{"compound": "FeNi8", "space_group": "I4/mmm", "system": "(100) surface, ending in 3 Ni over FeNi2", "method": "r²SCAN", "mean of the two principal surface stresses (tension positive) [N/m]": 2.0}
{"compound": "O15 Sc16", "space_group": "R-3m", "system": "(0001) surface, a half layer of O termination above 4 Sc", "method": "r²SCAN", "mean of the two principal surface stresses (tension positive) [N/m]": -0.4}
{"compound": "B2 Mo2 Ru1", "space_group": "Pnnm", "system": "(100) surface, Mo termination above RuB2", "method": "r²SCAN", "mean of the two principal surface stresses (tension positive) [N/m]": 2.9}
{"compound": "Ag1 Al1 S4 Zn2", "space_group": "I-42m", "system": "(001) surface, a half layer of Zn termination above 2 S", "method": "r²SCAN", "mean of the two principal surface stresses (tension positive) [N/m]": -0.4}